DFT results

[r²SCAN] MgZr2Pd3 (P4/mmm): ⟨q_Bader⟩(Mg) = 1.56 e, ⟨q_Bader⟩(Zr) = 1.57 e, ⟨q_Bader⟩(Pd) = -1.57 e
[r²SCAN] tantalum pentoxide (Cm): elastic constant C44 = 69.7 GPa, elastic constant C55 = 85.2 GPa, elastic constant C66 = 62.9 GPa, elastic constant C15 = -28.7 GPa, elastic constant C25 = 20.6 GPa, elastic constant C35 = -37.6 GPa